Simulation summary

Q: What does DFT (PBE) give for the (11-20) surface of AgAuCd2Sb2 [R3m] (4.7 Å film)?
A: The average nearest-neighbor distance is 2.781 Å, the slab thickness between the outermost nuclei is 3.926 Å and the shortest nearest-neighbor distance is 2.736 Å.

Q: What does DFT (PBEsol) give for the (101) surface of Ni2B [I4/mcm] (8.0 Å film)?
A: The average nearest-neighbor distance is 2.036 Å, the slab thickness between the outermost nuclei is 6.741 Å and the shortest nearest-neighbor distance is 1.992 Å.

Task: estimate the DFT (PBE) result for a (001)-oriented surface of zabuyelite (dilithium carbonate) [C2/c] (5.8 Å film).
Answer: average nearest-neighbor distance 1.492 Å, slab thickness between the outermost nuclei 3.338 Å and shortest nearest-neighbor distance 1.289 Å

Task: estimate the DFT (PBEsol) result for the Cu3Au-type Ni₃Pt (111) surface (6.2 Å film).
Answer: average nearest-neighbor distance 2.502 Å, slab thickness between the outermost nuclei 4.151 Å and shortest nearest-neighbor distance 2.487 Å

Q: What does DFT (PBE) give for the AlIn₂Sc₂N₅ (010) surface [Imm2] (9.2 Å film)?
A: The average nearest-neighbor distance is 2.184 Å, the slab thickness between the outermost nuclei is 7.078 Å and the shortest nearest-neighbor distance is 2.037 Å.

Q: What does DFT (PBEsol) give for the NiCs₂O₂ (110) surface [I4/mmm] (12.3 Å film)?
A: The average nearest-neighbor distance is 2.203 Å, the slab thickness between the outermost nuclei is 9.246 Å and the shortest nearest-neighbor distance is 1.683 Å.

Task: estimate the DFT (PBEsol) result for the (100) surface of CoF2 [P42/mnm] (6.9 Å film).
Answer: average nearest-neighbor distance 1.957 Å, slab thickness between the outermost nuclei 6.596 Å and shortest nearest-neighbor distance 1.939 Å

Task: estimate the DFT (PBEsol) result for the CrCoSi₂ (001) surface [P2₁] (9.0 Å film).
Answer: average nearest-neighbor distance 2.305 Å, slab thickness between the outermost nuclei 7.851 Å and shortest nearest-neighbor distance 2.238 Å

Task: estimate the DFT (PBEsol) result for the CdSnSeTe (112̄0) surface [R3m] (8.5 Å film).
Answer: average nearest-neighbor distance 2.728 Å, slab thickness between the outermost nuclei 7.306 Å and shortest nearest-neighbor distance 2.672 Å

Q: What does DFT (PBEsol) give for the (110) surface of TaAl [P4/mmm] (11.9 Å film)?
A: The average nearest-neighbor distance is 2.783 Å, the slab thickness between the outermost nuclei is 9.973 Å and the shortest nearest-neighbor distance is 2.739 Å.

Q: What does DFT (PBEsol) give for the iron hemiboride (101) surface [I4/mcm] (4.8 Å film)?
A: The average nearest-neighbor distance is 2.041 Å, the slab thickness between the outermost nuclei is 3.575 Å and the shortest nearest-neighbor distance is 1.979 Å.

Q: What does DFT (PBE) give for the (001) surface of KNa2AuO2 [Pnnm] (5.9 Å film)?
A: The average nearest-neighbor distance is 2.233 Å, the slab thickness between the outermost nuclei is 4.077 Å and the shortest nearest-neighbor distance is 2.041 Å.

Task: estimate the DFT (PBE) result for the Zn₄MgS₄Se (112̄0) surface [R3m] (3.9 Å film).
Answer: average nearest-neighbor distance 2.293 Å, slab thickness between the outermost nuclei 2.806 Å and shortest nearest-neighbor distance 2.262 Å

Q: What does DFT (PBE) give for the WV (100) surface [Cmmm] (10.8 Å film)?
A: The average nearest-neighbor distance is 2.590 Å, the slab thickness between the outermost nuclei is 9.000 Å and the shortest nearest-neighbor distance is 2.549 Å.

Q: What does DFT (PBE) give for the (100) surface of BaCdSbF [P4/nmm] (9.3 Å film)?
A: The average nearest-neighbor distance is 2.729 Å and the slab thickness between the outermost nuclei is 7.287 Å.

Q: What does DFT (PBE) give for the NiCoHfSi₂ (100) surface [I4̄m2] (7.5 Å film)?
A: The average nearest-neighbor distance is 2.321 Å, the slab thickness between the outermost nuclei is 6.012 Å and the shortest nearest-neighbor distance is 2.203 Å.

Task: estimate the DFT (PBEsol) result for the TiWSi₂ (100) surface [Imm2] (6.2 Å film).
Answer: average nearest-neighbor distance 2.494 Å, slab thickness between the outermost nuclei 4.525 Å and shortest nearest-neighbor distance 2.459 Å

Q: What does DFT (PBE) give for the (001) surface of CoAl2 [P2/m] (12.7 Å film)?
A: The average nearest-neighbor distance is 2.499 Å, the slab thickness between the outermost nuclei is 11.15 Å and the shortest nearest-neighbor distance is 2.453 Å.

Q: What does DFT (PBE) give for the Ni₃Pd₂PtSi₃ (010) surface [Amm2] (5.3 Å film)?
A: The average nearest-neighbor distance is 2.339 Å, the slab thickness between the outermost nuclei is 3.953 Å and the shortest nearest-neighbor distance is 2.296 Å.

Q: What does DFT (PBEsol) give for the (11-20) surface of SrGaAl [P-6m2] (10.9 Å film)?
A: The average nearest-neighbor distance is 2.829 Å, the slab thickness between the outermost nuclei is 8.956 Å and the shortest nearest-neighbor distance is 2.512 Å.

Q: What does DFT (PBEsol) give for the ε-FeSi-type nickel monosilicide (001) surface (8.9 Å film)?
A: The average nearest-neighbor distance is 2.309 Å, the slab thickness between the outermost nuclei is 7.637 Å and the shortest nearest-neighbor distance is 2.255 Å.

Task: estimate the DFT (PBE) result for the copper gallium ditelluride (112̄0) surface [R3̄m] (4.0 Å film).
Answer: average nearest-neighbor distance 2.471 Å, slab thickness between the outermost nuclei 3.405 Å and shortest nearest-neighbor distance 2.409 Å

Q: What does DFT (PBEsol) give for the (110) surface of TaNbRu2 [P4/mmm] (4.3 Å film)?
A: The average nearest-neighbor distance is 2.595 Å, the slab thickness between the outermost nuclei is 2.144 Å and the shortest nearest-neighbor distance is 2.587 Å.

Task: estimate the DFT (PBE) result for the PdLi₂O₂ (010) surface [Immm] (7.6 Å film).
Answer: average nearest-neighbor distance 1.941 Å, slab thickness between the outermost nuclei 5.684 Å and shortest nearest-neighbor distance 1.895 Å

Task: estimate the DFT (PBEsol) result for the CrTi₂N₃ (001) surface [Immm] (8.8 Å film).
Answer: average nearest-neighbor distance 2.015 Å, slab thickness between the outermost nuclei 7.310 Å and shortest nearest-neighbor distance 1.967 Å

Q: What does DFT (PBEsol) give for the HT-lithium cobaltate (112̄0) surface (8.4 Å film)?
A: The average nearest-neighbor distance is 1.895 Å, the slab thickness between the outermost nuclei is 6.892 Å and the shortest nearest-neighbor distance is 1.839 Å.

Q: What does DFT (PBE) give for the (110) surface of fluorite-type Al2Cu [Fm-3m] (16.4 Å film)?
A: The average nearest-neighbor distance is 2.500 Å, the slab thickness between the outermost nuclei is 14.35 Å and the shortest nearest-neighbor distance is 2.491 Å.

Q: What does DFT (PBEsol) give for the (11-20) surface of sudburyite (PdSb) [P63/mmc] (8.2 Å film)?
A: The average nearest-neighbor distance is 2.655 Å, the slab thickness between the outermost nuclei is 6.142 Å and the shortest nearest-neighbor distance is 2.609 Å.

Q: What does DFT (PBEsol) give for the Al₂B₂As₃Sb (010) surface [Cm] (3.7 Å film)?
A: The average nearest-neighbor distance is 2.132 Å, the slab thickness between the outermost nuclei is 2.869 Å and the shortest nearest-neighbor distance is 1.973 Å.

Q: What does DFT (PBEsol) give for the (10-11) surface of corundum-type Ti2O3 [R-3c] (4.2 Å film)?
A: The average nearest-neighbor distance is 1.865 Å, the slab thickness between the outermost nuclei is 3.423 Å and the shortest nearest-neighbor distance is 1.822 Å.

Q: What does PBE+D3(BJ) give for a 2D sheet of chloromagnesite (anhydrous magnesium chloride) (2 layers)?
A: The average nearest-neighbor distance is 2.502 Å, the thickness excluding van der Waals radii is 8.648 Å and the mean layer spacing is 5.887 Å.

Q: What does DFT (PBEsol) give for the Ag₂Pd (100) surface [C2/m] (8.5 Å film)?
A: The average nearest-neighbor distance is 2.744 Å, the slab thickness between the outermost nuclei is 6.999 Å and the shortest nearest-neighbor distance is 2.717 Å.